Simulation summary

According to transition-state theory on rev-vdW-DF2//r2SCAN+rVV10, MoO2Cl2 adsorbed on a full inhibitor layer of (dimethylamino)dimethyl(octyl)silane (bound by SiMe2(nOct)(NMe2) + H* → SiC10H23* + C2H7N; 2.8 per nm²) on a-SiO2 with a surface OH coverage of 4.1 per nm² (lateral cell area: 1.45 nm²) (remark: not checked against measurements; one patch of a glass that a learned potential made; the slab has a lower form; with estimated vibrations) has a lg(k_des/s⁻¹), molecular desorption, T = 250 °C of 12.2.

According to transition-state theory on HSE06-D3(BJ)//r2SCAN+rVV10, MoO2Cl2 adsorbed on a full inhibitor layer of (dimethylamino)trimethylsilane (bound by SiMe3(NMe2) + H* → SiC3H9* + C2H7N; 3.1 per nm²), less one molecule per cell, on hydroxylated m-HfO2(-111) (2.3 terminal OH/nm², 2.3 bridging OH/nm²) (cell footprint 1.31 nm², gas pressure set to 10 Pa) (remark: not checked against measurements; the reference layer relaxed to a lower form; with estimated vibrations) has a log10 of the fractional coverage of physisorbed or chemisorbed intact molecules in equilibrium with the gas at 400 °C, not counting reactions of 0.0.

At the r2SCAN+rVV10 level, the reaction Ru(tmm)(CO)3 → Ru(tmm)(CO)2* + CO* (Ru(tmm)(CO)3 = tricarbonyl(trimethylenemethane)ruthenium) at a full inhibitor layer of octylphosphonic acid (bound by OctPO3H2 → PC8H18O3* + ½ H2; 5.4 per nm²) on clean (111) surface of copper (lateral cell area: 1.48 nm²) (remark: not checked against measurements; a surface atom is drawn up, over an unknown barrier; from a constrained structure, not a true saddle; the inhibitors move aside, over an unknown barrier) shows an energy of the transition state with respect to the separated reactants of 6.24 eV, an activation barrier from the adsorbed state of 6.57 eV and a ΔE‡ shift of the TS level by the inhibitor (inhibited − uninhibited, best site on each) of 6.86 eV.

At the rev-vdW-DF2//r2SCAN+rVV10 level, the reaction Hf(MeCp)2Me(OMe) → C14H19HfO* + H* (by C-H scission; Hf(MeCp)2Me(OMe) = methoxo(methyl)bis(methylcyclopentadienyl)hafnium) on (0001) surface of ruthenium with all fcc hollow sites occupied by hydrogen atoms (lateral cell area: 1.01 nm²) (remark: not checked against measurements) shows an energy of the adsorbed products relative to the separated reactants, with surface annealing of 0.46 eV.

According to transition-state theory on optB88-vdW//r2SCAN+rVV10, the reaction SiH3(NSi2H6) → SiH2(NSi2H6)* + H* at a full inhibitor layer of aniline (bound by aniline → C6H6N* + ½ H2; 2.7 per nm²), less one molecule per cell, on clean (110) surface of tungsten (cell footprint 1.48 nm², gas pressure set to 10 Pa) (remark: not checked against measurements; from a constrained structure, not a true saddle; with estimated vibrations) has a log10 of the net turnover frequency in s⁻¹ at 150 °C, neglecting competing reactions of 4.4, a log10 of the net turnover frequency in s⁻¹ at 250 °C, neglecting competing reactions of 4.3 and a log10 of the net turnover frequency in s⁻¹ at 350 °C, neglecting competing reactions of 4.3.

At the r2SCAN+rVV10 level, bis(ethylcyclopentadienyl)ruthenium adsorbed on a full inhibitor layer of ethanethiol (bound by EtSH → C2H5S* + ½ H2; 5.0 per nm²) on pristine (100) surface of TiN (lateral cell area: 1.78 nm²) (remark: not checked against measurements) shows an adsorption energy for molecular (undissociated) adsorption, negative if favorable of -0.65 eV.